Computed values

Within AM05, AlCuSTe [#9] (+3% isotropic strain within the (001) plane) is found to have a calculated band-gap energy of 1.15 eV.
NbHf2CN2 [#44] was studied in HISS, where its calculated band-gap energy equals 0.00 eV.